DFT results

According to mBJ, AlLaOSe2 in P4/nmm, #129 has a reciprocal of the direction-averaged inverse hole effective mass of 0.562 m₀. According to HSE06, Y2SnTe4 in Cm has a calculated minimum vertical band gap of 1.285 eV and a reciprocal of the direction-averaged inverse hole effective mass of 0.779 m₀.